Calculated properties

1. monoclinic ZrO2 [P2_1/c, no. 14], fluorine substituting for oxygen adjacent to niobium substituting for zirconium (FO–NbZr), charge +1, spin 1/2, on the O site with 3 Zr at a mean 2.09 Å, about C1 symmetry, nucleus: O with 1 Nb at 2.08 Å and 3 Zr at 2.19 to 2.29 Å, 2.08 Å from the atom with the most spin: r2SCAN on HSE06 geometries (remark: in a test radical the isotropic part was over 25% off the all-electron value) ¹⁷O Fermi contact term -1.78 MHz, axial component of the ¹⁷O hyperfine tensor, (A∥ − A_iso)/2 -3.94 MHz
2. β-Ga2O3 [C2/m], Fe on Ga's site next to Li on Ga's site, charge -2, spin 5/2, on the Ga site with 6 O at a mean 2.00 Å and the Ga site with 6 O at a mean 2.00 Å, about C1 symmetry, nucleus: O with 3 Ga at 1.85 to 2.11 Å and 1 Fe at 2.08 Å, 2.08 Å from the atom with the most spin: PBEsol on HSE06 geometries ¹⁷O Fermi contact term -10.1 MHz, axial component of the ¹⁷O hyperfine tensor, (A∥ − A_iso)/2 -3.02 MHz, ¹⁷O quadrupole coupling constant -2.92 MHz, net spin within the atom's Voronoi cell 0.096 electrons
3. theta-Al2O3 [C2/m], Hf on Al's site next to a vacancy of Al, charge 0, spin 1, on the Al site with 4 O at a mean 1.77 Å and the Al site with 4 O at a mean 1.77 Å, about Cs symmetry, nucleus: O with 3 Al at 1.77 to 1.89 Å, 2.49 Å from the atom with the most spin, mean of 2 alike: r2SCAN on HSE06 geometries (remark: the ground state is unsure; in a test radical the isotropic part was over 25% off the all-electron value) ¹⁷O Fermi contact term -14.9 MHz, axial component of the ¹⁷O hyperfine tensor, (A∥ − A_iso)/2 -10.2 MHz
4. monoclinic HfO2, carbon substituting for oxygen adjacent to tantalum substituting for hafnium (CO–TaHf), charge -2, spin 1/2, on the O site with 4 Hf at a mean 2.20 Å, about C1 symmetry, nucleus: O with 3 Hf at 2.13 to 2.24 Å and 1 Ta at 2.20 Å, 2.2 Å from the atom with the most spin: DD-PBE0 on HSE06 geometries ¹⁷O Fermi contact term -0.23 MHz, axial component of the ¹⁷O hyperfine tensor, (A∥ − A_iso)/2 -4.89 MHz, ¹⁷O quadrupole coupling constant -1.06 MHz, net spin within the atom's Voronoi cell 0.048 electrons
5. alpha-quartz GeO2 [P3_121, no. 152], hafnium substituting for germanium (HfGe), charge +1, spin 1/2, about C1 symmetry, nucleus: O with 2 Ge at 1.71 to 1.75 Å, 2.83 Å from the atom with the most spin: HSE ¹⁷O Fermi contact term 1.58 MHz, axial component of the ¹⁷O hyperfine tensor, (A∥ − A_iso)/2 -6.20 MHz, ¹⁷O quadrupole coupling constant -7.97 MHz, asymmetry parameter η 0.56, net spin within the atom's Voronoi cell 0.033 electrons, site-projected net spin of p character (PAW sphere) 0.030 electrons
6. ordered Hf0.5Zr0.5O2 [Pc, no. 7], fluorine substituting for oxygen adjacent to titanium substituting for hafnium (FO–TiHf), polar orthorhombic phase, Hf and Zr in alternate (001) planes, charge 0, spin 1/2, on the O site with 2 Hf and 1 Zr at a mean 2.11 Å, about C1 symmetry, nucleus: O with 1 Ti at 2.10 Å, 2 Zr at 2.12 to 2.25 Å and 1 Hf at 2.21 Å, 2.1 Å from the atom with the most spin: PBEsol on HSE06 geometries ¹⁷O Fermi contact term 3.33 MHz, axial component of the ¹⁷O hyperfine tensor, (A∥ − A_iso)/2 -2.27 MHz, ¹⁷O quadrupole coupling constant -0.75 MHz, net spin within the atom's Voronoi cell 0.019 electrons
7. rock-salt MgO, titanium substituting for magnesium adjacent to the magnesium vacancy (TiMg–VMg), charge +2, spin 1, about C2v symmetry, nucleus: O with 6 Mg at 2.08 to 2.14 Å, 2.94 Å from the atom with the most spin, mean of 2 alike: PBEsol on HSE06 geometries (remark: HSE06, which gave the structure, may spread the hole too far) ¹⁷O Fermi contact term -0.72 MHz, axial component of the ¹⁷O hyperfine tensor, (A∥ − A_iso)/2 -3.62 MHz, ¹⁷O quadrupole coupling constant -0.85 MHz, net spin within the atom's Voronoi cell 0.047 electrons
8. alpha-quartz SiO2 [P3_221, no. 154], aluminum substituting for silicon adjacent to zirconium substituting for silicon (AlSi–ZrSi), charge 0, spin 1/2, about C1 symmetry, nucleus: O with 1 Si at 1.61 Å and 1 Al at 1.73 Å, 2.39 Å from the atom with the most spin: DD-PBE0 on HSE06 geometries (remark: HSE06, which gave the structure, may spread the hole too far) ¹⁷O Fermi contact term -36.9 MHz, axial component of the ¹⁷O hyperfine tensor, (A∥ − A_iso)/2 -26.9 MHz, ¹⁷O quadrupole coupling constant 2.58 MHz, net spin within the atom's Voronoi cell 0.149 electrons